Crystal	Symmetry	Theory	Result
La1 O9 P3	C2221	Boltzmann equation in the hybrid HSE06	average frequency-normalised phonon broadening at 300 K at the HSE06 level 13.8 %
rhombohedral BiAlO3	-	an optimally tuned hybrid with spin-orbit coupling	theoretical band gap 4.05 eV